First-principles data

Hf₂SnSiO₈ [I4̄m2], (001) biaxial strain, ε = +1.5% by DFT-PBE → lattice constant a 6.848 Å, lattice constant c 6.358 Å, density 7.037 g/cm³, mean distance to the nearest neighbour 1.860 Å, shortest distance from Si to its first shell of neighbours 1.662 Å, longest distance from Si to its first shell of neighbours 1.662 Å
zinc-blende CdS by DFT-PBE → lattice constant a 5.916 Å, density 4.635 g/cm³, mean distance to the nearest neighbour 2.562 Å, shortest distance from Cd to its first shell of neighbours 2.562 Å, longest distance from Cd to its first shell of neighbours 2.562 Å; vs observed: a = 5.832 Å (cubic, 300 K), density = 4.82 g/cm³ (cubic)